With r2SCAN, we obtain for BLi9N4 (C2/c) a ΔE_f of -0.63 eV atom⁻¹.
With HSEsol, we obtain for the francium calcium bromide FrCaBr3 (Pm-3m) a ΔE_f of -2.14 eV atom⁻¹.
Calculations on BiO4P (I4_1/a) with r2SCAN yield a ΔE_f of -2.04 eV atom⁻¹. Experiment gives BiO4P (monoclinic, P21/c) a formation enthalpy of -1173 kJ/mol.
Calculations on the silver scandium titanium telluride AgScTi2Te6 (P-31m) with r2SCAN yield a ΔE_f of -0.85 eV atom⁻¹.
With r2SCAN, we obtain for intermetallic Lu3RhPd2Sn3 (P-62m) a ΔE_f of -0.95 eV atom⁻¹.
Calculations on the cesium copper aluminum chloride Cs2CuAlCl6 (C2) with PBE yield a ΔE_f of -1.62 eV atom⁻¹.
With r2SCAN, we obtain for the thallium copper zirconium telluride Tl2Cu2ZrTe4 (P4_2/mcm) a ΔE_f of -0.51 eV atom⁻¹.
With r2SCAN+U+rVV10, we obtain for BrCl4CrTl3 (C2/c) a ΔE_f of -1.14 eV atom⁻¹.